Calculated properties

Formula  Space group  Theory  Remark  net magnetization [μB per atom]
YAg2Ge2  I4/mmm, no. 139  r2SCAN meta-GGA  -  0.00
Ba3Tm2W2O12  P-4m2, no. 115  DFT (PBE)  4f moments left out  0.00
Ti5As6  C2/m  r2SCAN meta-GGA  -  0.00
Ti4As3  I-43d, no. 220  r2SCAN meta-GGA  -  0.00
TlSbF6  R-3, no. 148  r2SCAN meta-GGA  -  0.00
TbPdAu6  Fm-3m, no. 225  r2SCAN meta-GGA  4f moments left out  0.00
Ni2SnSb3As2  P-1  r2SCAN meta-GGA  -  0.00
Hg2OF2  Cmcm, no. 63  r2SCAN meta-GGA  -  0.00
K2Fe2O(AsO4)2  P-1, no. 2  r2SCAN+U  -  0.00
MnZn2P2  Fdd2, no. 43  r2SCAN+rVV10  -  0.00
NaTiF5  P-1, no. 2  r2SCAN+rVV10  -  0.00
KEuCu2Te4  P4mm, no. 99  r2SCAN+rVV10  -  0.85